According to PBEsol + Landauer transport, Ru at the Σ3 (112)[1-10] CTB in BCC W (sitting substitutionally on W positions, solute excess counted as 1.36 solute atoms per nm²) (remark: the same calculation in r2SCAN missed its lab check on pure metals' clean boundaries; the functionals differ widely on the added resistance; may not be converged) has a specific resistance added to the clean boundary's of 0.001 fΩ m², a specific resistance of 0.965 fΩ m², a mean electron reflection probability of 47.1 % and a Landauer conductance per area of 0.4878 ×10¹⁵ S/m².
At the PBEsol + Landauer transport level, the Ag-containing symmetric tilt CSL boundary Σ13 (431)[-111] in fcc-Cu (sitting substitutionally on Cu positions, solute excess counted as 1.02 solute atoms per nm²) (remark: the same calculation in r2SCAN missed its lab check on pure metals' clean boundaries; may not be converged) shows a specific resistance added to the clean boundary's of 0.008 fΩ m², a specific resistance of 0.149 fΩ m², a mean electron reflection probability of 14.7 % and a Landauer conductance per area of 0.9873 ×10¹⁵ S/m².